Computed values

HfN$_{8}$Si$_{5}$ in I$\bar{4}$ (+2% biaxial strain in the (001) plane) was studied in LDA, where its calculated smallest direct gap equals 3.362 eV. Ag$_{3}$F$_{3}$O$_{3}$Te in R3 (on the lattice of Ag3SeO3F3) was studied in HSE, where its calculated smallest direct gap equals 1.506 eV. C$_{4}$H$_{3}$N$_{3}$ in Pc (+4.5% uniaxial strain along [001]) was studied in HSE06+D3, where its calculated smallest direct gap equals 5.665 eV, its energy relative to the unstrained cell equals 2.713 meV/atom and its uniaxial stress, positive in tension equals 1.694 GPa. Within revM06, cubic LaAlO3 in Pm-3m is found to have a calculated smallest direct gap of 6.957 eV. Experiment gives LaAlO3 (perovskite, R-3c) a band gap of 5.6 eV.